{"formula": "aqueous reaction of HCl with ZrF3-NHZr(OH)3 (a model cluster for the oxidised surface of zirconium nitride) that breaks the Zr–N bond", "case": "3 further explicit waters, etchant at 1 mol/L, its parts already together, a path on which the metal first binds the new group", "xc": "LC-ωPBE-D3(BJ)/SMD//B3LYP-D4", "remark": "this method missed its lab check; includes the metal's uptake of water; the metal may hold too few waters; forms with a further bridge, which can be much lower, were left out", "G_rel of the reactant complex (RC) at 25 °C, with the infinitely separated reactants set to zero [kJ mol⁻¹]": -180.5, "relative Gibbs energy of TS1 (Zr-Cl formation, 25 °C, separated reactants taken as zero) [kJ mol⁻¹]": -148.4, "Gibbs free energy of the intermediate (bond intact, new non-water ligand on the metal) relative to the separated reactants at 25 °C [kJ mol⁻¹]": -203.1, "G_rel(TS2) at 25 °C (Zr–N bond rupture, isolated reactants = 0) [kJ mol⁻¹]": -136.5, "G_rel of the product complex (25 °C, reference: infinitely separated reactants) [kJ mol⁻¹]": -242.5}
{"formula": "amorphous Si3N4 with 4.3 NH2 and 4.3 NH per nm²", "case": "reaction N-H* + MoO2Cl2 → N-MoO2Cl* + HCl at a full inhibitor layer of butanoic acid (bound by nPrCOOH + NH2* → C4H7O2* + NH3; 4.3 per nm²), 1.16 nm² cell", "xc": "r2SCAN+rVV10", "remark": "not checked against measurements; its edge-sharing tetrahedra may be unusually reactive; one patch of a glass that a learned potential made; the slab has a lower form", "apparent barrier (transition state vs. separated reactants) [eV]": 0.52, "ΔE‡ (from the adsorbed state) [eV]": 1.49, "reaction energy with the products still adsorbed, referenced to the separated reactants [eV]": -0.18, "reaction energy including product desorption, relative to the separated reactants [eV]": 0.32}
{"formula": "gaseous RhO(OH)2", "case": "name: dihydroxooxorhodium", "xc": "CCSD(T)//ωB97X-D3(BJ)", "remark": "not checked against measurements", "vertical ionization potential [eV]": 10.21, "electron affinity at the fixed neutral geometry [eV]": 1.81}
{"formula": "amorphous SiO2 with a methylated surface, used as a model of SiOCH, having 2.8 Si-CH3 and 1.4 OH per square nanometer", "case": "reaction [C4H12NSi]* + Ru(dmbd)(CO)3 → [C4H12NSi]Ru(dmbd)(CO)2* + CO (Ru(dmbd)(CO)3 = tricarbonyl(2,3-dimethylbutadiene)ruthenium) at a full inhibitor layer of bis(dimethylamino)dimethylsilane (bound by SiMe2(NMe2)2 + H* → SiC4H12N* + C2H7N; 0.7 per nm²), 1.45 nm² cell, gas at 10 Pa", "xc": "transition-state theory on ωB97M-V//r2SCAN+rVV10", "remark": "not checked against measurements; an unconfirmed saddle; one patch of a glass that a learned potential made; the slab may have a lower form; with estimated vibrations", "Ea(from adsorbed state, 250 °C) in the Arrhenius rate law [eV]": 1.81, "log10 of the forward rate constant from the adsorbed state (s⁻¹) at 250 °C": -5.5, "log kb (base 10, backward reaction, s⁻¹) at 250 °C": 4.6, "lg of the reactive collision probability at the surface at 250 °C": -18.5}
{"formula": "the gas-phase abstraction In(CH3)3 + CH3 → In(CH2)(CH3)2 + CH4", "xc": "ωB97M-V//ωB97X-D3(BJ)", "remark": "this method missed its lab check on activation energies", "activation enthalpy at 298 K relative to the separated reactants on the doublet surface [kJ mol⁻¹]": 50.4}
{"formula": "gaseous Mg(NMe2)⁺", "case": "triplet, cation of: (dimethylamido)magnesium", "xc": "ωB97X-D3(BJ)", "remark": "a ground state's spin is unsure", "distance between the magnesium and nitrogen atoms [Å]": 2.117}
{"formula": "the gas-phase dissociative ionization e⁻ + BeO → Be⁺ + O + 2 e⁻", "xc": "B2GP-PLYP-D3(BJ)//ωB97X-D3(BJ)", "remark": "not checked against measurements", "reaction threshold energy from thermochemistry at 0 K [eV]": 13.52}
{"formula": "the gas-phase dissociation Ga(NHMe) → Ga + NHMe", "xc": "r2SCAN-D4//ωB97X-D3(BJ)", "remark": "not checked against measurements", "BDE(0 K) [eV]": 3.21}
{"formula": "bare Pt(111)", "case": "reaction SiMe3(NMe2) → SiMe3* + NMe2* (dissociative adsorption), 1.07 nm² cell", "xc": "RPBE//r2SCAN+rVV10", "remark": "r2SCAN+rVV10 missed its lab check on barriers; its electronic state is in doubt", "transition-state energy relative to the adsorbed state [eV]": 1.16, "apparent activation energy (TS relative to the separated reactants) [eV]": 1.73, "reverse activation energy [eV]": 0.82, "energetic span of the reaction path (largest rise from any state to a later one) [eV]": 1.73}
{"formula": "pristine W(110)", "case": "reaction Ru(acac)2(CO)2 → Ru(acac)(CO)2* + acac* (Ru(acac)2(CO)2 = bis(acetylacetonato)dicarbonylruthenium), 1.48 nm² cell, gas at 10 Pa", "xc": "transition-state theory on r2SCAN+rVV10", "remark": "this method missed its lab check on sticking probabilities; crowded by its periodic images; the adsorbed molecule has a nearly broken bond; the product can fall back, so it assumes a further step that takes 1 s; the saddle covers only part of the step", "common logarithm of the net per-site reaction rate in s⁻¹ at 150 °C, competition from other reactions ignored": 0.4, "common logarithm of the net per-site reaction rate in s⁻¹ at 250 °C, competition from other reactions ignored": 0.2, "common logarithm of the net per-site reaction rate in s⁻¹ at 350 °C, competition from other reactions ignored": 0.0, "common logarithm of the net per-site reaction rate in s⁻¹ at 450 °C, competition from other reactions ignored": -0.1}
{"formula": "3C-SiC", "sg": "F-43m", "case": "Sc(C) defect, charge +3, Sc relaxed off the site, like an interstitial beside a vacancy, no free-carrier scattering", "xc": "HSE06 (partly with r2SCAN force constants) + T-matrix and Boltzmann transport", "remark": "the same calculation in r2SCAN missed its lab check on dopants that give free carriers; the defect's scattering is probably a little low; rough, as it's largely extrapolated to long waves; from a small supercell, whose images affect the defect strongly; rough, as an atom is too loosely held to be harmonic", "300 K lattice thermal conductivity at a defect density of 1E21 cm-3 [W/(m K)]": 33.6}
{"formula": "tetragonal Rh2CsAs2", "sg": "I4/mmm", "case": "r2SCAN structure", "xc": "r2SCAN + Boltzmann transport with a constant mean free path", "remark": "this method missed its lab check; so anisotropic that a polycrystal's value can lie far from the mean", "Hall carrier density at 295 K from the absolute value of the average Hall coefficient [×10²² cm⁻³]": 0.733, "Hall mobility μH at 295 K per nanometer of mean free path [cm2/V·s]": 3.11}